DFT results

formula, space group, functional, mean atomic volume [Å3/atom]
Fe2Pd8Ag, C2/m, DFT-r2SCAN, 14.8
Hf3MnN, #63, PET-OMat-S (machine-learned potential), 15.7
Nb2MoWSe8, #25, r2SCAN+D3(BJ), 21.2
Cs6P2Se5S, #8, DFT-r2SCAN, 37.4